{"compound": "SiC", "space_group": "P6_3mc, no. 186", "system": "N_i at the 30° C-core Shockley partial in the basal plane, 4H polytype, Burgers vector 1/3⟨1-100⟩, line along ⟨11-20⟩, glide plane (0001), core structure: glide set, with its core atoms paired along the line, one defect per 12.3 Å of line", "method": "DFT-r2SCAN", "nearest-neighbor distance of N in bulk, q = 0 [Å]": 1.38, "Löwdin charge of N in the bulk, charge state 0 [e]": -0.73, "Hirshfeld magnetic moment of N in the bulk in charge state 0 [Bohr magnetons]": 0.10, "relaxation volume in the bulk, charge state 0 [Å3]": 11.5}
{"compound": "Ta", "space_group": "Im-3m, no. 229", "system": "interstitial nitrogen atom at the 71° 1/2⟨111⟩ dislocation (mixed character), b = 1/2⟨111⟩, line direction ⟨111⟩, slip plane (110), defect spacing of 8.5 Å along the line", "method": "DFT-PBEsol", "shortest bond length of N at the dislocation core [Å]": 2.09, "Loewdin partial charge of the nitrogen atom at the dislocation core [e]": -0.59, "distance of the lowest-energy site from the dislocation core centre [Å]": 2.8, "ΔV/V (Voronoi) of its most favorable site in the clean core [%]": 2.8}